- K2SbO2(PO4) in Pnma: r2SCAN + spin-orbit coupling SOC-corrected r2SCAN band gap 3.52 eV